{"compound": "Σ37 (750)[001] symmetric tilt grain boundary in bcc Nb", "method": "r2SCAN + Landauer transport", "remark": "this method missed its lab check", "RA product [fΩ m²]": 0.484, "mean electron reflectance [%]": 47.7, "ballistic Landauer conductance per unit area [×10¹⁵ S/m²]": 0.9851}
{"compound": "intermediate of the gas-phase ligand exchange Cu(Me-amd) + AlH3 → CuH + AlH2(Me-amd)", "system": "singlet, with both the old and the new bonds; Me-amd: N,N'-dimethylacetamidinate", "method": "ωB97X-D3(BJ)", "d(Cu–N) for the bond broken by the reaction [Å]": 1.90, "Mayer bond order of the Cu–N bond broken in the reaction": 0.59, "d(Al–H) for the bond broken by the reaction [Å]": 1.84, "Mayer bond order of the Al–H bond broken in the reaction": 0.39, "Cu–H distance (bond formed in the reaction) [Å]": 1.55, "Mayer bond index of the Cu-H bond that the reaction creates": 0.55}
{"compound": "SnS-structured SnS in the monolayer limit", "system": "at -4% biaxial strain, uniform polarization reversal at fixed lattice, s is the path length over all atoms", "method": "r2SCAN+rVV10", "remark": "not checked against measurements", "polar displacement of the metal atoms along the armchair direction at s = 0.09 Å [Å]": 0.25, "polar displacement of the metal atoms along the armchair direction at s = 0.22 Å [Å]": 0.16, "polar displacement of the metal atoms along the armchair direction at s = 0.33 Å [Å]": 0.07, "polar displacement of the metal atoms along the armchair direction at s = 0.39 Å [Å]": 0.03, "polar displacement of the metal atoms along the armchair direction at s = 0.47 Å [Å]": 0.00}
{"compound": "decomposition CH2CHCH2* → CH2CHCH* + H* over Si-terminated IrSi(011), indexed with b < a < c", "method": "optB88-vdW//rev-vdW-DF2", "remark": "not checked against measurements", "reaction energy relative to isolated adsorbed species, without coadsorbate interactions [eV]": 0.18}